DFT results

formula; symmetry; case; method; result
Mg-Rh-In compound Mg₂RhIn₃; #51; neutral magnesium vacancy defect (10-fold site), supercell of 24 atoms; DFT-r2SCAN; "average outward relaxation of the first-neighbor shell around the defect -0.092 Å; maximum host-atom displacement Δr_max 0.194 Å"
titanium orthosilicate; #113; (100) surface plane, film 4.4 angstroms in thickness; HSE12; electron affinity χ 3.99 eV